Simulation summary

With r2SCAN+rVV10, we obtain for the etch step HCl(g) → Cl (on 1 Al) + H (on 1 O) (HCl splitting its H-Cl bond, starting over Al and O) on Al₂O₃(11̄02) (α phase, bare surface) (1.22 nm² surface cell) (remark: not checked against measurements) an adsorption energy E_ads prior to reaction, with negative values for exothermic adsorption of -0.56 eV and a product energy with respect to the separated reactants of -2.04 eV.
With r2SCAN+rVV10, we obtain for P42/nmc tetragonal ZrO₂, Er on 6.25% of cation sites, compensating O vacancies on 1.56% of O sites (coherent with the (001) plane of the polar phase at +2% biaxial strain, in its own most stable orientation, one SQS supercell (Zr₃₀Er₂O₆₃)) (remark: the tetragonal cell is distorted, and is tetragonal only on average) a crystallographic density of 5.974 g cm⁻³ and an effective polar phonon wavenumber of 224 cm⁻¹.
With r2SCAN+rVV10//rev-vdW-DF2, we obtain for gaseous ZrC8H24N4 in the saturated vapor over solid Zr2(NMe2)8 (hypothetical molecular crystal built by substitution into the Hf analogue's structure, C2/c, 2 f.u. per primitive cell) (remark: the same calculation in rev-vdW-DF2 missed its lab check on differences between like compounds; melting and decomposition are ignored; a very soft mode may overstate the entropy and pressure) a gas-phase mole fraction at the 1 Torr saturation temperature of 1.
With r²SCAN, we obtain for ZnO [P6₃mc] (hexagonal wurtzite, shear plane (101̄0), shear direction [1̄21̄0], cell otherwise free to deform) an E_strain at shear strain γ = 1.4% of 0.3 meV/atom, an E_strain at shear strain γ = 3.5% of 1.8 meV/atom, an E_strain at shear strain γ = 7% of 7.3 meV/atom, an E_strain at shear strain γ = 10.5% of 16.2 meV/atom, an E_strain at shear strain γ = 14% of 28.3 meV/atom and an E_strain at shear strain γ = 17.5% of 43.0 meV/atom.